the AlBrCl2 adsorbate on the Al/Sc-terminated Al3Sc(111) facet was studied in rev-vdW-DF2, where its longest Al-Cl bond length within the adsorbate equals 2.24 Å.